TaTiNb16 in C2/m; DFT-PBEsol; density of states N(E) averaged over approximately EF ± 0.4 eV 1.426 states/eV per atom; mixing energy relative to TaNb8 and TiNb8 in the I4/mmm structure -0.640 meV per atom
NbO in Pm-3m, S replacing O (S(O)), 1 in 12; DFT-HSE06; density of states N(E) averaged over approximately EF ± 0.4 eV 0.269 states/eV per atom
Ta5Mo in P-3m1, vanadium replacing Mo, 1 in 6; HISS; density of states N(E) averaged over approximately EF ± 0.4 eV 0.863 states/eV per atom
Ba2Mg3In4Al in P-4m2, Pb replacing In (Pb(In)) (site 3 of 3), 1 in 16; DFT (LDA); density of states N(E) averaged over approximately EF ± 0.4 eV 0.433 states/eV per atom
Ge2Si3C3 in Pm, neutral Ge vacancy (V(Ge)) (site 1 of 2), 32-atom cell; rev-vdW-DF2; density of states N(E) averaged over approximately EF ± 0.4 eV 0.138 states/eV per atom
Ba2LaZrO6 in C2/m; BEEF-vdW; density of states N(E) averaged over approximately EF ± 0.4 eV 0.957 states/eV per atom
Pd13In3 in Amm2, neutral Pd vacancy (V(Pd)) (site 4 of 7), 32-atom cell; DFT-PBEsol; density of states N(E) averaged over approximately EF ± 0.4 eV 0.845 states/eV per atom
Cu2NiAl3 in P4/mmm; DFT (LDA); density of states N(E) averaged over approximately EF ± 0.4 eV 0.227 states/eV per atom
TiNb2Ru4Al in R-3m; r2SCAN+SOC; density of states N(E) averaged over approximately EF ± 0.4 eV 0.545 states/eV per atom
D022 NbPd3, Si replacing Pd (Si(Pd)) (site 1 of 2), 16.7% Si; DFT-r2SCAN; density of states N(E) averaged over approximately EF ± 0.4 eV 0.607 states/eV per atom
CoNi2Cu in P4/mmm, neutral Co vacancy, 32-atom cell; SOGGA; density of states N(E) averaged over approximately EF ± 0.4 eV 1.082 states/eV per atom; spin polarization near the Fermi level -56.66 %; net spin magnetic moment per cell 20.51 μB; largest single-site spin moment (m_max) 1.750 μB
MgNiZn11 in P-1; r2SCAN+rVV10 (remark: doubtful: the k-mesh, or the interpolation on it, may be too coarse); density of states N(E) averaged over approximately EF ± 0.4 eV 0.275 states/eV per atom